Computed values

compound & space group & case & theory & remark & result & measured \\
\hline
As vacancy near where Al$_2$O$_3$ meets the cation-terminated (001) face of In$_{0.5}$Ga$_{0.5}$As & - & 1.9 Å into the In0.5Ga0.5As from interface 2, the lower cation-terminated (001) face of In0.5Ga0.5As against Al2O3, at a site bonded to 2 Ga + 2 In, Fermi level at the VBM of In0.5Ga0.5As, against grey As & DFT-HSE06 & one site in one model; includes a wider rearrangement of the stack; not checked against measurements & E$_f$ (q = +1) 1.49 eV; E$_f$ (q = 0) 2.32 eV; E$_f$ (q = -1) 2.98 eV; E$_f$ (q = -2) 4.66 eV & - \\
D023 Al3Zr(114) / 7.7 Cl atoms per nm² / D023 Al3Zr(114) junction & - & order bottom → top, close-packed rows parallel, leads in twin relation & RPBE & the same calculation in r2SCAN missed its lab check; an idealized interface; the parted faces rebuild; a small or negative work is unsure; a lower structure may exist & W$_{sep}$ (weakest cleavage plane) 0.02 J/m² & - \\
nitrogen-on-oxygen substitutional defect in InGaZnO$_4$ (amorphous, 270 K/ps cooling) & - & O site originally coordinated by Ga (1.84 Å), two Zn (2.05 and 2.18 Å) and In (2.14 Å) & DFT-HSE06 & a learned potential made the glass; not checked against measurements, and a related check on crystals missed; one site in one model & transition level ε(+1/-1) measured from the VBM 1.12 eV & - \\
gas-phase ion-pair formation e⁻ + Sb(NMe2)3 → Sb(NMe2)2⁺ + NMe2⁻ + e⁻ & - & - & B2GP-PLYP-D3(BJ)//ωB97X-D3(BJ) & not checked against measurements & thermochemical onset at 0 K 7.78 eV & - \\
*SiH$_2$OCH(CH$_2$N(CH$_3$)$_2$)(CH$_3$) → *SiHOCH(CH$_2$N(CH$_3$)$_2$)(CH$_3$) + *H over Ni(111) & - & - & RPBE//rev-vdW-DF2 & - & intrinsic activation energy of the surface step, from the adsorbed reactant 0.04 eV & - \\
Sc-doped tetragonal (P42/nmc) Hf$_{0.5}$Zr$_{0.5}$O$_2$ with Sc on 6.25% of cation sites and compensating vacancies on 1.56% of O sites & - & lattice-matched to the polar phase's (111) plane under -2% biaxial strain, own minimum-energy orientation, cation disorder from a single Hf$_{15}$Zr$_{15}$Sc$_2$O$_{63}$ SQS & HSE06 on r²SCAN+rVV10 geometries & the same calculation in r2SCAN+rVV10 missed its lab check; the tetragonal cell is distorted, and is tetragonal only on average & energy relative to the polar o-phase (Pca2_1) film 9.2 meV per formula unit & - \\
bare Cu(111) & - & isopropoxodimethylaluminium adsorbed on a full inhibitor layer of butanethiol (bound by BuSH → C4H9S* + ½ H2; 6.1 per nm²), less one molecule per cell,, 1.48 nm² cell, gas at 10 Pa & transition-state theory on r²SCAN+rVV10 & not checked against measurements; the inhibitors move aside, over an unknown barrier; with estimated vibrations & common logarithm of the fraction of sites occupied by the intact molecule at equilibrium at 250 °C, disregarding reactions -5.8 & - \\
the reaction CH3C(O)CHCHCHCHCH* + O* → CH2C(O)CHCHCHCHCH* + OH* on Mo(110) & - & - & rev-vdW-DF2 & this method missed its lab check; the barrier may be too low, as DFT didn't follow the whole path & activation energy E$_a$ (reference: reactants adsorbed separately) 1.38 eV & - \\
Si$_2$W & I4/mmm & Ru diffusing by the vacancy mechanism, replacing tungsten, with a tungsten-site vacancy as its partner & DFT-r2SCAN & not checked against measurements; an upper bound; activation energies built on it missed their lab check & barrier to migration parallel to the (001) plane 6.97 eV; upper-bound activation energy for migration in three dimensions 8.69 eV; highest saddle-point energy for solute jumps, relative to the most stable solute–vacancy pair 5.11 eV & - \\
gaseous CoS & - & name: cobalt monosulfide & r²SCAN-D4//ωB97X-D3(BJ) & not checked against measurements; a ground state's spin is unsure & electron affinity E(optimized neutral) − E(optimized anion) 1.65 eV; anion vertical electron detachment energy (VEDE) 1.74 eV & - \\
N_O substitutional defect in the Pt(111)/m-HfO$_2$(010)/Pt(111) heterostructure & - & distance to the outermost electrode plane 9.7 Å, interface 1, in HfO$_2$ (monoclinic), coordination 3 Hf, sheet density 9.4×10¹³ cm⁻² & DFT-HSE06 & one site in one model; includes a false magnetism of the electrode; not checked against measurements & formation energy at the Fermi energy of the electrode, using N$_2$ and O$_2$ molecules as chemical potential references 4.62 eV & - \\
non-crystalline In–Ga–Zn oxide with [In]:[Ga]:[Zn] = 2:2:1 & - & Ga atom (bonded to 5 O at 1.85 to 2.04 Å) (the lower in coupling of 2 such), quenched, defect-free, sample ID 6 & r²SCAN with semicore states & such values missed their lab check; a learned potential made the glass & ⁷¹Ga NMR quadrupolar coupling parameter C_Q -21.9 MHz & - \\
lone C ad-atom directly on TiC(100), with no layer in between & - & - & transition-state theory on rev-vdW-DF2 with r²SCAN+rVV10's prefactor & the same calculation in r2SCAN+rVV10 missed its lab check on barriers & jump rate per path along the easiest diffusion direction at 25 °C 3.8e-07 s⁻¹; jump rate per path along the easiest diffusion direction at 100 °C 0.0035 s⁻¹; jump rate per path along the easiest diffusion direction at 250 °C 130 s⁻¹; jump rate per path along the easiest diffusion direction at 400 °C 45000 s⁻¹ & - \\
a-SiO$_2$ (4.1 OH/nm²) & - & reaction O-H* + Hf(OiPr)4 → O-Hf(OiPr)3* + iPrOH (Hf(OiPr)4 = tetraisopropoxohafnium) at a full inhibitor layer of bis(dimethylamino)dimethylsilane (bound by SiMe2(NMe2)2 + H* → SiC4H12N* + C2H7N; 2.1 per nm²), 1.45 nm² slab cell, gas phase at 10 Pa & transition-state theory on r²SCAN+rVV10 & not checked against measurements; one patch of a glass that a learned potential made; the separated products may be too high; the slab has a lower form; with estimated vibrations & Arrhenius activation energy for desorption of the gaseous product at 250 °C 0.54 eV; log10 of the pre-exponential of the product desorption step in s⁻¹ at 250 °C 17.6; log10 of the desorption rate constant of the gaseous product in s⁻¹ at 250 °C 12.4 & - \\
(131) Si$_2$Zr surface & Cmcm & outer planes as cut: Si2/ZrSi/Si/Zr at depths of 0.0/0.2/2.1/2.2 Å, axes: 3.7 × 14.8 × 3.7 Å & r²SCAN+rVV10//rev-vdW-DF2 & not checked against measurements & workfunction 4.2 eV & Si2Zr (Cmcm): work function = 4.1 eV \\
heavily tellurium-doped 3C-SiC (F-43m) with 1.56% carbon-site substitution (7.6×10²⁰ cm⁻³) & - & regularly spaced neutral dopants, constrained to the pristine r2SCAN cell & DFT-r2SCAN & the same calculation in HSE06 missed its lab check & spin–orbit coupling (SOC) correction to the optical mass for rigid-band filling of the pure host to the same electron density 0.0 % & - \\